At the r2SCAN meta-GGA level, barium calcium silicide (BaCaSi) [Pnma] shows a ΔE_f of -0.53 eV atom⁻¹. According to r2SCAN meta-GGA, the Sr-Mg-Ir-Ga compound SrMgIrGa [R3m] has a density of states N(E) averaged over approximately E_F ± 0.2 eV of 0.565 states/eV per atom, a direction-averaged ω_p of 4.503 eV, an intraband plasma energy for polarisation parallel to the basal plane of 5.366 eV, a c-axis Drude plasma frequency of 1.802 eV, an orientationally averaged ρλ figure of merit of 16.90 10⁻¹⁶ Ω m² and a basal-plane ρλ of 12.43 10⁻¹⁶ Ω m². According to r2SCAN+D3(BJ)+SOC, TaPd5 [Cmmm] has a mean atomic volume of 14.9 Å3/atom. According to HSE06 hybrid DFT, Zr3C2N [I4/mmm] has a compression modulus of 251 GPa. At the r2SCAN+SOC level, SrPdMg [P-6m2] shows a theoretical band gap of 0.00 eV. According to DFT-LDA, titanium iridium bismuth antimonide (Ti2Ir2BiSb) [P-4m2] (same cell size and shape as Hf2Ir2BiSb) has a lowest zone-center optical phonon frequency (negative if imaginary) of 64.48 cm^-1. At the DFT-LDA level, rhenium molybdenum boride (ReMoB2) [Amm2] shows a density of states N(E) averaged over approximately E_F ± 0.2 eV of 0.453 states/eV per atom and a Fermi velocity averaged over the Fermi surface of 6.012 10⁵ m/s. At the DFT (PBEsol) level, titanium niobium silicide (TiNb2Si6) [C222] shows a θ_D from the mean sound velocity of 707.4 K. According to DFT-LDA, palladium nickel silicide (Pd3NiSi2) [P-4m2] has a theoretical band gap of 0.00 eV. According to DFT (PBEsol), SnBiF5 [C2/c] has a mean atomic volume of 20.7 Å3/atom. At the HSE06 hybrid DFT level, ZrPt2Se4Te2 [P-3m1] shows a density of states N(E) averaged over approximately E_F ± 0.2 eV of 0.157 states/eV per atom. At the PBEsol+D3 level, sodium strontium lead iodide (Na2SrPbI6) [R3] shows a harmonic mean of the directional hole effective masses of 1.374 m_e, a VRH shear modulus G of 4.36 GPa, a VRH-averaged elastic modulus E of 12.13 GPa, an elastic tensor component C11 of 22.47 GPa and an elastic tensor component C12 of 15.14 GPa.